Calculated properties

crystal, space group, functional, result
ZrNbSi2, P21/m, DFT-r2SCAN, formation energy per atom -0.78 eV atom⁻¹
Li2SrS2, "P-3m1, no. 164", DFT-r2SCAN, electron band mass 0.65 m0